When barium thallium niobium oxide (Ba2TlNbO6) (#87) is calculated with DFT-PBEsol, the a is 5.896 angstrom, the unit-cell edge length c is 8.465 angstrom, the crystal density is 7.539 g/cc and the avg. NN distance rNN is 2.162 angstrom.

When yttrium scandium indium nitride (YScIn2N4) (#99) (-2% uniaxial deformation along [001]) is calculated with DFT (r2SCAN), the a is 3.362 angstrom, the unit-cell edge length c is 9.094 angstrom, the crystal density is 6.779 g/cc, the avg. NN distance rNN is 2.230 angstrom, the min. N–1NN distance is 2.189 angstrom and the maximum distance from N to its first-shell neighbors is 2.402 angstrom.